DFT results

H-elimination step cyclo[C(CHCH)CHCHCHCHCH]* → cyclo[C(CHC)CHCHCHCHCH]* + H* on an Ru(101̄1) slab; harmonic transition-state theory on optB88-vdW//rev-vdW-DF2 (remark: the same calculation in rev-vdW-DF2 missed its lab check on barriers); log10 of the forward rate constant in s⁻¹ (200 °C): 9.1; log10 of the forward rate constant in s⁻¹ (300 °C): 9.8; log10 of the forward rate constant in s⁻¹ (400 °C): 10.3; log10 of the backward rate constant in s⁻¹ (300 °C, per site at unit coverages): 6.7
AlH(CH₃)₂F on the mixed aluminum/rhodium-terminated RhAl (110) surface; optB88-vdW//rev-vdW-DF2 (remark: the same calculation in rev-vdW-DF2 missed its lab check; a pose with a barely broken bond is lower; some starts fell apart, so it may be short-lived); formation energy (against Al(s), CH4(g), HF(g) and H2(g)): -2.21 eV
wurtzite ZnO with Na on 8.33% of the cation sites and In on 8.33% of the cation sites, stress-free, one quasi-random Zn40Na4In4O48 cell; hybrid DFT (HSE06) (remark: not checked against measurements); electromechanical coupling kt²: 9.1 %
Mo(cyclo[C(CHCH3)CHCHCHCHCH])(PhEt) adsorbed on Mo(111), PhEt: ethylbenzene; r2SCAN+rVV10//rev-vdW-DF2 (remark: the same calculation in rev-vdW-DF2 missed its lab check); formation energy (against Mo(s), CH4(g) and H2(g)): 12.46 eV